Calculated properties

DFT (PBEsol) predicts that BaO6PbTi2 (space group Pm) ((001) plane strained biaxially by -1.5%) has a lattice constant a of 3.883 Å, a b-axis lattice constant of 5.543 Å, a unit-cell edge length c of 5.729 Å, a density of 7.221 g/cm3, a mean nearest-neighbour distance of 2.028 Å and a minimum distance from Pb to its nearest neighbors of 2.487 Å.